Task: estimate the transition-state theory on r2SCAN+rVV10 result for one N atom on suspended graphene containing a double vacancy with its 4 rim C atoms replaced by O (remark: not checked against measurements; bonds of the sheet break open; rough, by a factor of ten or more; no tunnelling).
Answer: log10 of the jump frequency in s⁻¹ from the landing site over the through-membrane barrier at 25 °C -21.0, log10 k₀ (s⁻¹) for barrier crossing through the sheet from the landing site at 25 °C 13.3, log10 of the jump frequency in s⁻¹ from the landing site over the through-membrane barrier at 400 °C -1.9 and log10 k₀ (s⁻¹) for barrier crossing through the sheet from the landing site at 400 °C 13.3

Task: estimate the transition-state theory on HSE06-D3(BJ) on r2SCAN+rVV10 geometries result for one Ne atom on free-standing graphene with a four-atom hole (one C and its three neighbours) (remark: not checked against measurements; rough, by a factor of ten or more; no tunnelling).
Answer: log10(k/s⁻¹) for crossing the permeation barrier, per pore, from the gas at 1 bar and 25 °C -21.2 and log10(k/s⁻¹) for crossing the permeation barrier, per pore, from the gas at 1 bar and 400 °C -6.0

Task: estimate the transition-state theory on RPBE-D3(0) on r2SCAN+rVV10 geometries result for one N guest atom on free-standing monolayer 1H-MoS2 in which one S of the top face is swapped for O (remark: not checked against measurements; the atom probably desorbs more easily than it passes; rough, by a factor of ten or more; no tunnelling).
Answer: decadic log of the permeation rate constant (s⁻¹) from the landing site, approach from above, 25 °C -19.6 and decadic log of the permeation rate constant (s⁻¹) from the landing site, approach from above, 400 °C -1.9

Q: What does transition-state theory on RPBE-D3(0) on r2SCAN+rVV10 geometries give for one F guest atom on free-standing monolayer 1H-WSe2 with a top-and-bottom pair of V_Se (closest possible) (remark: not checked against measurements; bonds of the sheet break open; only between two bound sites, not for getting free; leaving the opening costs more; rough, by a factor of ten or more; no tunnelling)?
A: The log10 of the jump frequency in s⁻¹ from the landing site over the through-membrane barrier at 25 °C is -24.1 and the log10 of the jump frequency in s⁻¹ from the landing site over the through-membrane barrier at 400 °C is -3.5.

Task: estimate the transition-state theory on RPBE-D3(0) on r2SCAN+rVV10 geometries result for one Ne atom on free-standing monolayer 1H-WS2 with a vacancy of one W and three of its S neighbours (cut from the upper face) (remark: not checked against measurements; the defect has reconstructed, with an atom moved to another site; rough, by a factor of ten or more; no tunnelling).
Answer: log10(k/s⁻¹) for crossing the permeation barrier, per pore, from the gas at 1 bar and 25 °C -39.6 and log10(k/s⁻¹) for crossing the permeation barrier, per pore, from the gas at 1 bar and 400 °C -14.0

Q: What does transition-state theory on HSE06-D3(BJ) on r2SCAN+rVV10 geometries give for one Cl atom on free-standing monolayer 1H-MoS2 with O in place of one S of the upper face (remark: not checked against measurements; bonds of the sheet break open; new bonds form within the sheet; the atom probably desorbs more easily than it passes; rough, by a factor of ten or more; no tunnelling)?
A: The decadic log of the permeation rate constant (s⁻¹) from the landing site, approach from above, 25 °C is -103.7 and the decadic log of the permeation rate constant (s⁻¹) from the landing site, approach from above, 400 °C is -39.7.

Q: What does transition-state theory on HSE06-D3(BJ) on r2SCAN+rVV10 geometries give for one F atom on a free-standing h-BN sheet, one layer thick, with a 21.8° tilt boundary of pentagonal and heptagonal rings containing B–B bonds (inequivalent top and bottom sides of the relaxed defect, top assigned to one of them by convention) (remark: not checked against measurements; bonds of the sheet break open; rough, by a factor of ten or more; no tunnelling)?
A: The decadic log of the permeation rate constant (s⁻¹) from the landing site, approach from above, 25 °C is -45.4 and the decadic log of the permeation rate constant (s⁻¹) from the landing site, approach from above, 400 °C is -13.2.

Q: What does transition-state theory on HSE06-D3(BJ) on r2SCAN+rVV10 geometries give for one Si atom on free-standing graphene with a six-atom hole (one ring) whose 6 rim atoms are replaced by O (remark: not checked against measurements; bonds of the sheet break open; assumes that the spin changes freely; rough, by a factor of ten or more; no tunnelling)?
A: The log10 of the jump frequency in s⁻¹ from the landing site over the through-membrane barrier at 25 °C is -34.8 and the log10 of the jump frequency in s⁻¹ from the landing site over the through-membrane barrier at 400 °C is -8.1.

Task: estimate the transition-state theory on rev-vdW-DF2 on r2SCAN+rVV10 geometries result for a single Ar atom on a pristine freestanding 1H-WSe2 monolayer (remark: not checked against measurements; bonds of the sheet break open; new bonds form within the sheet; assumes that the spin changes freely; rough, by a factor of ten or more; no tunnelling).
Answer: log10(k/s⁻¹) for crossing the permeation barrier, per pore, from the gas at 1 bar and 25 °C -161.2 and log10(k/s⁻¹) for crossing the permeation barrier, per pore, from the gas at 1 bar and 400 °C -68.1